Computed values

r2SCAN+rVV10 gives the Si interstitial (Si_i) in hexagonal CdS (remark: the guest may have taken a host atom's site) a shortest Si–S bond length, q = +4 of 2.13 Å.

ωB97X-D3(BJ) gives the gas-phase oxidative addition RhCp + Si2H6 → Rh(SiH3)2Cp a first reactant's Hirshfeld charge on rhodium of 0.23 e, a Si–Si distance of the second reactant's reacting bond of 2.33 Å, a MBO of the reacting Si–Si bond in reactant 2 of 0.95 and a q_Hirshfeld(Si) at the reaction site in reactant 2 of 0.2 e.